At the DFT-LDA level, intermetallic FePt4Pd (P4/mmm, tetragonal) (120° spiral magnetic order) shows a net spin moment of 0.00 μB/atom.
At the DFT-LDA level, intermetallic Rh3AgCu2Al2 (Pmmm, orthorhombic) shows a V/N of 12.9 Å^3/atom.
According to HSE, Al5AsIn2Sb6 (R3m, rhombohedral) ((0001)-plane biaxial strain: -4.5%, cell clamped out of plane) has a calculated Eg (direct) of 0.740 eV and a mean in-plane stress (negative in compression) of -7.247 GPa.
At the r²SCAN level, a sheet of Re2S2SeTe (on the lattice of W2S2SeTe) (remark: doubtful) shows a work function Φ of 4.89 eV.